First-principles data

Compound, Symmetry, Method, States at the Fermi level per eV per atom of its element (La 5d), States at the Fermi level per eV per atom of its element (La 4f), States at the Fermi level per eV per atom of its element (Co 3d), States at the Fermi level per eV per atom of its element (Ge 4s), States at the Fermi level per eV per atom of its element (Ge 4p)
La3CoGe3, C2/m, r2SCAN, 0.61, 0.061, 0.86, 0.014, 0.20